According to r²SCAN, monoclinic Li$_{2}$ZrO$_{3}$ has a net magnetic moment of 0.00 μB per atom.

According to r²SCAN+rVV10, NaH$_{4}$BO$_{4}$ (space group Pba2) has a net magnetic moment of 0.00 μB per atom.

According to r²SCAN, MoMnOsGa (space group I$\bar{4}$m2) has a net magnetic moment of 0.00 μB per atom.

At the r²SCAN level, RbBaSi$_{4}$ (space group C222$_{1}$) shows a net magnetic moment of 0.00 μB per atom.

At the r²SCAN level, Zr$_{3}$O (space group P$\bar{3}$1m) shows a net magnetic moment of 0.00 μB per atom.

At the PBE level, Yb$_{2}$NiSi (space group Amm2) shows a net magnetic moment of 0.00 μB per atom.

At the r²SCAN+rVV10 level, TiSnS$_{3}$ (space group R$\bar{3}$) shows a net magnetic moment of 0.00 μB per atom.

According to r²SCAN+U, Cs4InCrCl8 (space group Cmmm) has a net magnetic moment of 0.00 μB per atom.

According to r²SCANh, Li$_{2}$SrMgP$_{2}$ (space group P$\bar{3}$m1) has a net magnetic moment of 0.00 μB per atom.

According to PBE, CsAlMo2O8 (space group P-3m1) has a net magnetic moment of 0.00 μB per atom.

At the r²SCAN level, K$_{2}$HfCl$_{6}$ (space group R$\bar{3}$) shows a net magnetic moment of 0.00 μB per atom.

At the r²SCAN level, Y2Mg2Ru (space group I4/mmm) shows a net magnetic moment of 0.00 μB per atom.